Computed values

tetragonal AuPd₄Ca₅ (#123), (110) facet, slab thickness = 9.9 Å by DFT-PBEsol → vacuum work function 3.02 eV